Computed values

crystal, system, functional, result
the third transition state in the aqueous cleavage of the Si-O bond of Si(OH)3-OAl(OH)2(H2O) (a cluster model of a silicate of Al) by water (helped by H3PO4), "3 further explicit waters, etchant at 1 mol/L, associative path; at this point: Si-O breaks", B3LYP-D4/C-PCM, Si-O distance (bond to the leaving group) 2.253 Å; magnitude of the imaginary frequency 159 cm-1
product complex of the vapor-phase ligand redistribution Si(CH₃)₂(OCH₃)₂ + Al(CH₃)₃ → Si(CH₃)₃(OCH₃) + Al(CH₃O)(CH₃)₂, singlet state, ωB97X-D3(BJ), Si-O distance (bond that the reaction breaks) 3.16 Å; Si-O Mayer bond order (bond that the reaction breaks) 0.03; Al-C distance (bond that the reaction breaks) 3.84 Å; Al-C Mayer bond order (bond that the reaction breaks) 0.00; Si-C distance (bond that the reaction forms) 1.85 Å; Si-C Mayer bond order (bond that the reaction forms) 1.20
the first transition state in the aqueous cleavage of the Si-O bond of Si(CH3)2(OH)-OSi(OH)3 (a cluster model of a low-k organosilicate) by two HF, "3 further explicit waters, etchant at 1 mol/L, its parts already together, associative path; at this point: Si-F forms", B3LYP-D4/C-PCM, Si-O distance (bond to the leaving group) 1.639 Å; magnitude of the imaginary frequency 86 cm-1; Si-F distance (forming bond) 2.475 Å; angle between the forming bond and the bond to the leaving group 79 degrees
transition state of the gas-phase reaction MoOCl4 + Si(OCH3)(OSiH3)3 → Mo(OSi(OSiH3)3)(CH3O)Cl4, singlet path; second reactant: a molecular model of a methoxy group; surface modeled: silica, ωB97X-V, Si-O distance (breaking bond) 1.86 Å; Si-O Mayer bond order (breaking bond) 0.65; Mo-O distance (forming bond) 2.06 Å; Mo-O Mayer bond order (forming bond) 0.49; Si-O distance (forming bond) 1.89 Å; Si-O Mayer bond order (forming bond) 0.55
intermediate in the aqueous cleavage of the Si-O bond of Si(CH3)(OH)2-OH (a cluster model of a low-k organosilicate) by water, "3 further explicit waters, in pure water, associative path; at this point: adduct", B3LYP-D4/C-PCM, Si-O distance (bond to the leaving group) 1.731 Å
the second transition state in the aqueous cleavage of the Si-O bond of Si(CH3)2(OH)-OSiH3 (a cluster model of a low-k organosilicate) by two HF, "3 further explicit waters, etchant at 1 mol/L, its parts already together, associative path; at this point: Si-O breaks and 2 H transfers", B3LYP-D4/C-PCM, Si-O distance (bond to the leaving group) 1.940 Å; magnitude of the imaginary frequency 162 cm-1
the gas-phase protolysis SiH3OCH3 + H2 → SiH4 + CH3OH, -, ωB97X-D3(BJ), Si-O distance (reacting bond in the first reactant) 1.65 Å; Si-O Mayer bond order (reacting bond in the first reactant) 1.13; Hirshfeld charge on the Si in the first reactant 0.38 e; H-H distance (reacting bond in the second reactant) 0.76 Å; H-H Mayer bond order (reacting bond in the second reactant) 1.00
the intermediate in the aqueous cleavage of the Si-O bond of Si(OSiH3)(OH)2-OSiH3 (a cluster model of SiO2) by HF2⁻, "1 further explicit water, etchant at 1 mol/L, associative path; at this point: adduct", B3LYP-D4/C-PCM, Si-O distance (bond to the leaving group) 1.663 Å; Si-F distance (new bond) 1.755 Å; angle between the new bond and the bond to the leaving group 90 degrees
second transition state in the aqueous cleavage of the Si-O bond of Si(CH₃)(OH)₂-OSiH₃ (a low-k organosilicate cluster model) by HF, "6 further explicit waters, etchant at 1 mol/L, associative path; at this point: Si-O breaks and H transfer", B3LYP-D4/C-PCM, Si-O distance (bond to the leaving group) 2.000 Å; magnitude of the imaginary frequency 616 cm-1
intermediate in the aqueous cleavage of the Si-O bond of Si(OH)3-OPO(OH)2 (a cluster model of phosphosilicate glass) by HO2⁻ (keeping its O-O bond), "3 further explicit waters, etchant at 1 mol/L, associative path; at this point: adduct", B3LYP-D4/C-PCM, Si-O distance (bond to the leaving group) 1.815 Å
third transition state in the aqueous cleavage of the Si-O bond of Si(OH)2F-OH by HF2⁻ with NH4⁺, "3 further explicit waters, etchant at 1 mol/L, its parts already together, associative path; at this point: Si-O breaks", B3LYP-D4/C-PCM, Si-O distance (bond to the leaving group) 2.344 Å; magnitude of the imaginary frequency 56 cm-1
second intermediate in the aqueous cleavage of the Si-O bond of Si(OSiH3)2F-OSiH3 (a cluster model of SiO2) by NH2OH (by its O), "3 further explicit waters, etchant at 1 mol/L, associative path; at this point: adduct", B3LYP-D4/C-PCM, Si-O distance (bond to the leaving group) 1.912 Å
second intermediate in the cleavage of the Si–O bond of the SiO₂ cluster model SiF₃-OSi(OH)₃ by HF₂⁻ in aqueous solution, "1 further explicit water, etchant at 1 mol/L, associative path; at this point: adduct", B3LYP-D4/C-PCM, Si-O distance (bond to the leaving group) 1.753 Å
the third transition state in the aqueous cleavage of the Si-O bond of Si(CH3)2-O in the ring Si(CH3)2O(SiH2O) (a cluster model of a low-k organosilicate) by H3PO4, "3 further explicit waters, etchant at 1 mol/L, associative path; at this point: Si-O breaks", B3LYP-D4/C-PCM, Si-O distance (bond to the leaving group) 2.050 Å; magnitude of the imaginary frequency 160 cm-1
INT3 of Si-O bond hydrolysis in the Si(OSiH₃)₂F-OSiH₃ cluster model of SiO₂ in water, "3 further explicit waters, in pure water, associative path; at this point: adduct", B3LYP-D4/C-PCM, Si-O distance (bond to the leaving group) 1.652 Å
"first intermediate in the aqueous cleavage of the Si-O bond of SiF-O at a corner of the prism Si6O9, on the edge between its two triangles, whose other corners bear H (a cluster model of SiO2) by water", "3 further explicit waters, in pure water, associative path; at this point: adduct", B3LYP-D4/C-PCM, Si-O distance (bond to the leaving group) 1.659 Å